Ca-Au-Ag compound Ca$_{6}$AuAg (space group I4/mmm), (100)-oriented surface, 5.2 Å thick layer / HSE06 / calculated energy gap 0.00 eV
ZrVGe (zirconium vanadium germanide) (space group I4/mmm), (001)-oriented surface, 14.4 Å thick layer / PBEsol / calculated energy gap 0.00 eV
In$_{3}$AlGa$_{3}$P$_{2}$As$_{5}$ (space group Cm) / HSE06 / calculated energy gap 1.26 eV
potassium ditungstate (010) (space group P2$_{1}$/c), 6.9 Å thick layer / HSE06 / calculated energy gap 3.78 eV
NaAg2AsO4 (space group I-42m), (100) surface, 4.9 Å film / r2SCAN / calculated energy gap 1.37 eV
Sc-Rh-Pt compound Sc$_{3}$Rh$_{2}$Pt (space group P4/mmm) / AM05 / calculated energy gap 0.00 eV
Fr$_{2}$AsOF$_{5}$ (100) (space group I4mm), 9.5 Å thick layer / HSE06 / calculated energy gap 5.02 eV
strontium polonide (space group Fm$\bar{3}$m) / PBEsol / calculated energy gap 1.40 eV
Sr-Mg-Ga compound SrMgGa$_{4}$ (space group P$\bar{6}$m2), (11$\bar{2}$0)-oriented surface, 6.6 Å thick layer / r2SCAN+D3(BJ) / calculated energy gap 0.00 eV
Co-Ru-Ag-Cu compound CoRuAg$_{3}$Cu$_{3}$ (space group P2/m) / HSE12 / calculated energy gap 0.00 eV
MgHg$_{2}$S$_{3}$ (magnesium mercury sulfide) (space group Imm2), (010)-oriented surface, 6.1 Å thick layer / HISS / calculated energy gap 2.89 eV
CsSnF$_{2}$Br (010) (space group Cm), 10.7 Å thick layer / r2SCAN / calculated energy gap 3.58 eV
CsCaInBr6 (space group P312), (11-20) surface, 14.4 Å film / r2SCAN / calculated energy gap 2.79 eV
NaCuZrTe$_{3}$ (sodium copper zirconium telluride) (space group Pnma) / HSE06 / calculated energy gap 0.66 eV
Hf-Mn-Fe compound Hf$_{3}$Mn$_{2}$Fe (space group P4/mmm), (110)-oriented surface, 8.8 Å thick layer / r2SCAN / calculated energy gap 0.00 eV
La2RuZn4 (space group P4/nmm), (100) surface, 10.6 Å film / optPBE-vdW / calculated energy gap 0.00 eV